DFT results

HSE06 predicts that the complex formed by silicon-site magnesium and the carbon self-interstitial in 4H-SiC (P63mc) (4H polytype, charge -1, spin 1/2, on the quasi-cubic site of Si, about Cs symmetry, nucleus: Si with 5 C at 1.85 to 1.95 Å, 1.95 Å from the atom with the most spin) (remark: the isotropic part lacks core polarization) has a principal ²⁹Si hyperfine value (smallest in size) of 31.2 MHz, a principal ²⁹Si hyperfine value (middle in size) of 36.2 MHz and a principal ²⁹Si hyperfine value (largest in size) of 39.6 MHz.
HSE06 predicts that Al on Si's site next to Ti on Si's site in beta-Si3N4 (P63/m) (charge 0, spin 1/2, about C1 symmetry, nucleus: Si with 4 N at 1.73 to 1.74 Å, 3.34 Å from the atom with the most spin) (remark: the isotropic part lacks core polarization) has a principal ²⁹Si hyperfine value (smallest in size) of 4.26 MHz, a principal ²⁹Si hyperfine value (middle in size) of 5.71 MHz and a principal ²⁹Si hyperfine value (largest in size) of 5.93 MHz.
HSE06 gives Ti on Hf's site next to a vacancy of Si in HfSiO4 (I41/amd) (charge -1, spin 1/2, about C2v symmetry, nucleus: Si with 4 O at 1.62 to 1.64 Å, 4.28 Å from the atom with the most spin, mean of 2 alike) (remark: the isotropic part lacks core polarization) a principal ²⁹Si hyperfine value (smallest in size) of 0.37 MHz, a principal ²⁹Si hyperfine value (middle in size) of 0.74 MHz and a principal ²⁹Si hyperfine value (largest in size) of 0.78 MHz.
HSE06 gives Zn on Si's site next to interstitial Li in diamond cubic Si (Fd-3m) (charge 0, spin 1/2, about C1 symmetry, nucleus: Si with 4 Si at 2.36 to 2.37 Å, 7.69 Å from the atom with the most spin) (remark: probably depends on the cell's size; the isotropic part lacks core polarization) a principal ²⁹Si hyperfine value (smallest in size) of -3.83 MHz, a principal ²⁹Si hyperfine value (middle in size) of -4.27 MHz and a principal ²⁹Si hyperfine value (largest in size) of -14.5 MHz.